When bulk FK (rocksalt, Fm-3m) is measured, the band gap is 10.7 eV. HSE06 hybrid DFT predicts that a (001) slab of FK (Fm$\bar{3}$m, no. 225) (21.2-Å-thick slab) has a calculated smallest valence-to-conduction band gap at the same k-point of 6.734 eV.
DFT (PBEsol) predicts that a (010) slab of Ag$_2$Cl$_5$Na$_3$ (Immm, no. 71) (5.5-Å-thick slab) has a calculated smallest valence-to-conduction band gap at the same k-point of 2.261 eV.